Calculated properties

monoclinic HfO2, sulfur–tungsten complex (SO–WHf), charge 0, spin 1, on the O site with 3 Hf at a mean 2.08 Å, about C1 symmetry, nucleus: S with 1 W at 2.28 Å and 2 Hf at 2.39 to 2.53 Å, part of the defect, 2.28 Å from the atom with the most spin
functional: r2SCAN on HSE06 geometries
quadrupole coupling eQVzz/h of ³³S: 7.95 MHz
net spin on the atom (in its Voronoi cell): 0.063 electrons

C (Fd-3m, #227), aluminum–sulfur complex (AlC–SC), charge 0, spin 1/2, about Cs symmetry, nucleus: S with 3 C at 1.71 to 1.72 Å and 1 Al at 2.01 Å, part of the defect and with the most spin
functional: HSE06
quadrupole coupling eQVzz/h of ³³S: 34.0 MHz
field-gradient asymmetry η: 0.15
net spin on the atom (in its Voronoi cell): 0.321 electrons
net s spin on the atom (in its PAW sphere): 0.046 electrons
net p spin on the atom (in its PAW sphere): 0.097 electrons
net d spin on the atom (in its PAW sphere): 0.115 electrons